AlPd$_{2}$Pt$_{5}$ (space group Pbam) by r²SCAN => Fermi-level density of states 1.14 per eV per atom
NbNiRhV (space group Pmmm) by r²SCAN => magnitude of the V quadrupole coupling constant 0.869 MHz, highest-frequency V NQR line 0.179 MHz, electric field gradient V$_{zz}$ at Ni -1.36 ×10²¹ V/m², nickel electric field gradient (EFG) asymmetry parameter 0.10, magnitude of the Ni quadrupole coupling constant 5.31 MHz, highest-frequency Ni NQR line 2.66 MHz
CoRhTi$_{6}$ (space group I4/mmm) by r²SCAN => d(log moment)/d(log volume) 3.21, B 138 GPa
C10H12N2O4Zn (space group P2/c) by r2SCAN+rVV10 => conduction-band effective mass 5.40 m_0
Br$_{6}$Cs$_{3}$Yb (space group P4$_{2}$/m) by r2SCAN+rVV10 => occupation n_5p per Cs atom 6.0, occupied Cs 5p band center relative to the valence band maximum -6.50 eV, occupation n_5d per Yb atom 1.9, occupation n_4f per Yb atom 13.2, occupied Yb 4f band center relative to the valence band maximum -1.53 eV, occupation n_4p per Br atom 5.5
Sr3Zn2In9 (space group Immm) by r²SCAN => mean Bader charge on strontium atoms 1.34 e, mean Bader charge on zinc atoms -0.25 e, mean Bader charge on indium atoms -0.39 e
Sr3VO6 (space group Cmc21) by r²SCAN => linear pressure coefficient of E$_{g}$ -8.0 meV/GPa, calculated band-gap deformation potential dE_g/d ln V 0.50 eV, calculated direct-gap volume deformation potential a$_{V}$ 0.50 eV, d(log moment)/d(log volume) 0.13, B 62.0 GPa
Y6MgTe8 (space group Fm-3m) by r2SCAN+rVV10 => mean Bader basin volume V$_{Bader}$ of Y 16.9 Å³, mean Bader basin volume V$_{Bader}$ of Mg 6.9 Å³, mean Bader basin volume V$_{Bader}$ of Te 43.6 Å³